Simulation summary

Formula	Symmetry	Case	Method	Remark	Result
amorphous Ga2O3	-	Ga atom (neighbours O at 1.83, 1.86 and 1.87 Å; H at 1.55 Å; nearest metal Ga at 3.04 Å; 1.55 Å from the defect) at an O vacancy with one H 2.9 Å away (charge -1; as H on metal; the missing O was bonded to 3 Ga; the metals nearest to the vacant site are Ga at 1.3 Å, Ga at 1.6 Å, Ga at 2.6 Å, Ga at 3.5 Å and Ga at 3.5 Å)	HSE06 on r2SCAN geometries	such values missed their lab check; a learned potential made the glass; metals trap two of the electrons	quadrupole coupling C_Q of ⁷¹Ga 15.4 MHz; field-gradient asymmetry η 0.86
zinc-blende GaAs	F-43m	Si on Ga's site next to Zn on Ga's site, in its lowest form at each charge	r2SCAN meta-GGA	-	lowest principal value of the elastic dipole (positive if it expands the crystal) (charge 0) -2.1 eV; middle principal value of the elastic dipole (positive if it expands the crystal) (charge 0) -1.9 eV; highest principal value of the elastic dipole (positive if it expands the crystal) (charge 0) -1.9 eV
rock-salt TaC	Fm-3m	Be on Ta's site	RPBE	not checked against measurements	relaxation volume -2.9 Å³; slope of the formation energy with tensile biaxial strain in the (001) plane 92 meV/%; slope of the formation energy with tensile strain under uniaxial stress along [100] 39 meV/%
bare hex-La$_{2}$O$_{3}$(0001)	-	ordered monolayer of the thiol C12H26S (R-SH → RS* + H*, R = dodecyl, H* on a surface anion), packing density 2.99 molecules/nm², 2 per supercell	rev-vdW-DF2	not checked against measurements; includes a rearrangement of the surface	reaction energy per molecule (from the uncoated surface and the gas, negative if favourable) -1.92 eV; reaction energy per area (from the uncoated surface and the gas, negative if favourable) -5.8 eV/nm²